{"formula": "Ca3Al2Si3O12", "sg": "Ia-3d", "case": "Pr on Ca's site, in the growth that favours it most", "xc": "r²SCAN with HSE06 band edges", "charge-state +1 formation energy (EF at the VB maximum) [eV]": -3.79, "charge-state 0 formation energy (EF at the VB maximum) [eV]": 2.01, "charge-state -1 formation energy (EF at the VB maximum) [eV]": 8.99}
{"formula": "CaCu2O4", "sg": "I41/a", "case": "Y on Ca's site, in equilibrium with the phases into which the crystal would decompose", "xc": "r²SCAN with HSE06 band edges", "remark": "further charges may be stable", "charge-state +1 formation energy (EF at the VB maximum) [eV]": -1.97}
{"formula": "Bi6SeO12", "sg": "R-3", "case": "Zr_Bi, μi fixed by the host's decomposition phases", "xc": "r²SCAN with HSE06 band edges", "charge-state +1 formation energy (EF at the VB maximum) [eV]": -0.61, "charge-state -1 formation energy (EF at the VB maximum) [eV]": 1.86}
{"formula": "6H-SiC", "sg": "P63mc", "case": "interstitial H, in the growth that favours it most", "xc": "r²SCAN with HSE06 band edges", "charge-state +1 formation energy (EF at the VB maximum) [eV]": 1.31, "charge-state 0 formation energy (EF at the VB maximum) [eV]": 3.68, "charge-state -1 formation energy (EF at the VB maximum) [eV]": 4.91}